At the HSE06 level, a Cu atom occupying an Ag lattice site in AgInSe₂ (silver indium selenide) (space group R-3m, #166) (1 in every 7 substituted) shows a D(E) averaged from about 0.4 eV below to about 0.4 eV above EF of 0.253 states/eV per atom.
At the HSE06 level, Rh₃Mn₂Sb(10-10) surface (space group P-3m1, #164) (15.0 Å thick layer) shows a WF of 4.2 eV.
According to HSE06, Ni₂Ti₃(110) surface (space group P4/mmm, #123) (8.4 Å thick layer) has a WF of 4.0 eV.
At the PBEsol level, a neutral Ti vacancy in In2TiO5 (space group Cmcm) (32-atom cell) (remark: doubtful) shows a theoretical widest gap in the density of states around EF of 1.652 eV.